Formula  Case  Method  Remark  Transition level ε(+/-) measured down from the CBM [eV]  (+1/-1) charge transition level below the conduction band minimum, after any downhill hop in each charge state [eV]
substitutional hydrogen on an oxygen site (H_O) in amorphous InGaZnO4  mean of the values at the individual sites  HISS  a learned potential made the glass; not checked against measurements; leaves out sites that trap nothing, so probably too deep for the whole film; some of its traps are shallow in r2SCAN, and may ionise in a larger cell  -0.53  -0.58